First-principles data

* HfTiS2Se2 (space group Cm): SCAN+rVV10 (remark: doubtful: the gap is so narrow that the bands may be inverted) hole effective mass (harmonic mean over directions) 0.251 m0
* Fe1 Rh1 Ta1 Ti1 (space group F-43m, No. 216): DFT (PBEsol) electronic DOS in a window of about ±0.2 eV centered on the Fermi energy 1.094 states/eV per atom, mean Fermi velocity ⟨vF⟩ 3.372 10⁵ m/s, DOS spin polarization near EF 19.82 %, VRH shear modulus G 49.96 GPa, aggregate Young's modulus Y (VRH) 139.1 GPa, elastic stiffness coefficient c11 261.2 GPa
* Fe2 P2 U1 (space group P4/nmm, No. 129), (001)-plane biaxial strain: +1%: DFT (PBEsol) magnetization M 0.1 μB per atom
* Br2 H2 O1 S1 Zr2 (space group Pm, No. 6): DFT-LDA formation energy from the elements -1.8 eV per atom
* Mn1 O2 Pb1 (space group R-3m, No. 166): r2SCAN meta-GGA calculated lowest unoccupied minus highest occupied band energy on the Brillouin-zone sampling grid (can exceed the band gap, 0 if smaller than 0.1 eV) 0.13 eV
* barium copper sulfide fluoride (space group P4/nmm, No. 129): DFT (PBEsol) static εr 14
* TaNbW2 (space group Fm-3m): SCAN electronic DOS in a window of about ±0.2 eV centered on the Fermi energy 0.625 states/eV per atom, mean Fermi velocity ⟨vF⟩ 7.678 10⁵ m/s
* Cu1 Sc3 (space group Cmcm, No. 63): r2SCAN meta-GGA mass density 3.860 g/cm³, average nearest-neighbor distance 2.735 Å, cell length a 3.361 Å, lattice constant b 11.58 Å, c 8.771 Å, average Cu-site bond length (6 nearest neighbors) 2.736 Å